Relaxed structures from a DFT study of the gas-phase protolysis MoH2(EtCp)2 + CH3OH → MoH(CH3O)(EtCp)2 + H2

They can include metastable forms and fragments. Learned potentials proposed many of the starting structures.

A free molecule (15 C, 22 H, 1 Mo and 1 O atoms, singlet), relaxed in ωB97X-D3(BJ):
39
pbc="F F F"
Mo 0.339 -0.805 0.509
C -2.553 0.372 -2.142
H -3.369 1.078 -2.36
H -2.436 -0.279 -3.024
H -1.627 0.946 -1.994
C -2.863 -0.435 -0.885
H -3.786 -1.026 -1.026
H -3.053 0.244 -0.042
C -1.781 -1.394 -0.485
C -0.723 -1.848 -1.298
H -0.558 -1.582 -2.34
C 0.062 -2.774 -0.523
H 0.886 -3.369 -0.909
C -0.484 -2.853 0.79
H -0.174 -3.515 1.595
C -1.611 -1.957 0.812
H -2.271 -1.786 1.66
C 1.556 2.757 -1.108
H 0.629 2.259 -1.425
H 1.401 3.846 -1.158
H 2.36 2.505 -1.818
C 1.907 2.33 0.314
H 2.844 2.817 0.64
H 1.124 2.662 1.009
C 2.095 0.851 0.486
C 2.305 -0.091 -0.541
H 2.384 0.129 -1.604
C 2.459 -1.385 0.072
H 2.734 -2.295 -0.453
C 2.292 -1.248 1.48
H 2.414 -2.02 2.237
C 2.029 0.146 1.722
H 1.873 0.605 2.696
C -1.264 1.561 1.432
H -1.735 2.513 1.115
H -2.06 0.927 1.879
H -0.558 1.796 2.257
O -0.641 0.96 0.341
H -0.145 -0.644 2.084

The reactants' complex (15 C, 24 H, 1 Mo and 1 O atoms, singlet), relaxed in ωB97X-D3(BJ):
41
pbc="F F F"
Mo 0.855 0.049 -0.735
C -2.919 -1.244 -1.223
H -3.963 -1.335 -0.887
H -2.266 -1.675 -0.449
H -2.812 -1.85 -2.137
C -2.561 0.219 -1.47
H -2.755 0.819 -0.568
H -3.214 0.629 -2.262
C -1.14 0.454 -1.909
C -0.308 -0.449 -2.63
H -0.575 -1.462 -2.923
C 0.914 0.234 -2.95
H 1.73 -0.175 -3.542
C 0.854 1.556 -2.403
H 1.595 2.345 -2.511
C -0.416 1.67 -1.754
H -0.792 2.549 -1.234
C 0.121 -1.011 3.118
H -0.469 -1.537 3.884
H -0.527 -0.257 2.649
H 0.94 -0.488 3.638
C 0.656 -1.998 2.085
H 1.281 -2.758 2.59
H -0.177 -2.545 1.616
C 1.499 -1.389 0.995
C 2.271 -0.197 1.073
H 2.288 0.487 1.918
C 3.023 -0.039 -0.131
H 3.742 0.751 -0.337
C 2.705 -1.159 -0.965
H 3.14 -1.371 -1.94
C 1.751 -1.981 -0.279
H 1.332 -2.924 -0.627
H -0.466 -0.385 0.193
H 0.736 1.372 0.279
C -0.978 2.797 2.185
H -0.275 2.378 2.93
H -0.404 3.455 1.506
H -1.716 3.414 2.72
O -1.68 1.789 1.487
H -1.022 1.262 0.999
